{"compound": "Pm-3m FeCo(110) on Fm-3m Pb(110)", "method": "r2SCAN+rVV10", "work of separation [J/m²]": 1.89, "shortest distance across [Å]": 2.71, "contact potential [eV]": 1.14}
{"compound": "F-43m ZnS(100)/Pnma Cd2GeAs4(101) interface, fit 2", "method": "r2SCAN+rVV10", "work of separation [J/m²]": 0.793, "shortest distance across [Å]": 2.47, "interface dipole [eV]": 0.0963}
{"compound": "Fm-3m Pd(100) on C2/c Lu2SiO5(11-1)", "method": "r2SCAN+rVV10 with HSE06 band edges", "remark": "this method failed a lab check: a barrier's change between two metals on one substrate", "electron barrier [eV]": 3.33, "hole barrier [eV]": 3.19}
{"compound": "Fm-3m Pt(111) contact to Pnma SrCaSn(100), fit 2", "method": "r2SCAN+rVV10 with HSE06 band edges", "remark": "this method failed a lab check: a barrier's change between two metals on one substrate", "electron barrier [eV]": 0.344, "hole barrier [eV]": 0.275}
{"compound": "Pm-3m ScPt(110)/Pm-3m RbCaF3(100) interface", "method": "r2SCAN+rVV10", "shortest distance across [Å]": 2.15, "interface dipole [eV]": 2.78}
{"compound": "Pm-3m PbTiO3(110)/R3m BaTiO3(11-20) interface", "method": "r2SCAN+rVV10", "work of separation [J/m²]": 2.73, "shortest distance across [Å]": 2.10, "interface dipole [eV]": -0.236}
{"compound": "β-Al0.25Ga1.75O3/β-Al1.5Ga0.5O3 on β-Al0.5Ga1.5O3(001)", "method": "a dielectric-dependent hybrid with spin–orbit coupling", "remark": "this method failed a lab check: barrier for holes", "hole barrier from the first layer into the second [eV]": 0.274}
{"compound": "Fm-3m InTe(100)/Fm-3m Cu(111) interface, fit 3", "method": "r2SCAN+rVV10", "work of separation [J/m²]": 1.65, "shortest distance across [Å]": 2.65, "contact potential [eV]": -0.492}